Formula & Symmetry & System & Functional & Remark & Result \\
\hline
NaTaWO$_{6}$ & Pnma, #62 & - & r2SCANh & - & volume 15.4 Å³/atom \\
Al$_{2}$VO$_{4}$ & P4$_{1}$22, #91 & - & r2SCAN+U & - & largest atomic moment 2.13 μB; magnetisation 0.00 T; lead of parallel spins over the best other order -237.1 meV per magnetic atom \\
Li3NiMnGaMo2O8 & C222 & - & r2SCAN+U & - & volume 9.8 Å³/atom \\
Ga$_{2}$GeTe$_{4}$ & P1, #1 & - & r2SCAN+rVV10 & - & volume 31.1 Å³/atom \\
Pb$_{2}$AsI & R$\bar{3}$m, #166 & - & r2SCAN+rVV10 & - & density 7.85 g/cm³; energy above competing phases -23 meV/atom; cohesive energy 3.05 eV/atom; states at Fermi level 0.03 per eV per atom \\
Au$_{6}$AlP$_{3}$ & P$\bar{3}$, #147 & - & r2SCAN+rVV10 & - & energy of formation -0.05 eV/atom \\
(10$\bar{2}$) NbSe$_{3}$ surface & P2$_{1}$/m, #11 & - & r2SCAN+rVV10 & perhaps lowered by a distortion & surface energy 0.33 J/m2 \\
CaBe(CO3)2 & P-421m & (101) surface & DFT-r2SCAN & perhaps lowered by a distortion & surface energy 0.44 J/m2 \\
Ga$_{8}$C & C2/m, #12 & - & DFT-r2SCAN & - & energy of formation 0.15 eV/atom \\
SrAu5Al2As & Pmn21 & - & DFT-r2SCAN & - & energy of formation -0.51 eV/atom \\
Fe2W2O9 & Cmc21 & - & r2SCAN+U & - & shear modulus 35 GPa; Young's modulus 72 GPa \\
FeGe2 & P4/mmm & - & DFT-PBEsol & - & energy of formation -0.12 eV/atom \\
Zn$_{3}$TeSe$_{2}$O$_{4}$ & P2$_{1}$, #4 & - & r2SCAN+rVV10 & - & calculated least direct gap 1.42 eV \\
RuTaO$_{5}$ & Pbam, #55 & - & DFT-r2SCAN & - & bulk modulus 207 GPa \\
La$_{3}$MnN$_{5}$ & I4/mcm, #140 & - & DFT-r2SCAN & - & density 6.81 g/cm³; energy above competing phases -2 meV/atom; cohesive energy 5.57 eV/atom; states at Fermi level 0.36 per eV per atom \\
TiMnFeGa & F$\bar{4}$3m, #216 & - & optB88-vdW & - & volume 12.6 Å³/atom \\